* Sn2Ge3SiN8 (space group Imm2, no. 44), Bi_Ge (4-fold site), on 1 of 6 sublattice sites: optB88-vdW (remark: doubtful) total magnetization of the cell 0.233 μB, largest on-site spin moment 0.056 μB